Pb5SSe2Te2 (R3m); LDA (remark: doubtful: the gap is so narrow that the bands may be inverted); hole mass (harmonic mean over directions): 0.084 m_e
Ga$_4$AlAs$_5$ (R3m); PBEsol; hole mass (harmonic mean over directions): 0.094 m_e; shear modulus (Hill average): 42.43 GPa; Young's modulus (Hill average): 105.8 GPa; Poisson's ratio (Hill average): 0.247; Vickers hardness (empirical estimate): 6.407 GPa
CsKLi$_2$Te$_2$ (P-3m1); PBEsol; hole mass (harmonic mean over directions): 0.654 m_e; shear modulus (Hill average): 11.38 GPa; Young's modulus (Hill average): 28.37 GPa; elastic constant C11: 35.81 GPa; elastic constant C12: 6.37 GPa
Na$_2$In$_3$BrCl$_4$ (C2/m); BLYP (remark: doubtful); hole mass (harmonic mean over directions): 1.582 m_e
ScInS2 (R-3m); TASK; hole mass (harmonic mean over directions): 0.278 m_e
SrCaAlTaO$_6$ (F-43m); r2SCAN+D3(BJ) (remark: doubtful); hole mass (harmonic mean over directions): 1.144 m_e
Al$_2$SiTe (I-42d); revTPSS; hole mass (harmonic mean over directions): 0.266 m_e
Cd$_2$SnS$_4$ (I-42m); PBEsol; hole mass (harmonic mean over directions): 0.446 m_e; shear modulus (Hill average): 13.12 GPa; Young's modulus (Hill average): 33.94 GPa; elastic constant C11: 36.52 GPa; elastic constant C12: 18.10 GPa; elastic constant C13: 25.04 GPa
Cd2Pb2ZnSe5 (R3m); PBEsol (remark: doubtful); hole mass (harmonic mean over directions): 0.752 m_e
Zn$_5$Se$_4$Te (R3m); PBEsol+D3(BJ)+U; hole mass (harmonic mean over directions): 0.279 m_e
Be$_2$Zn$_3$SSe$_4$ (R3m); LDA+U; hole mass (harmonic mean over directions): 0.398 m_e
ZrPbO$_4$ (I-4m2); r2SCAN (remark: doubtful); hole mass (harmonic mean over directions): 4.051 m_e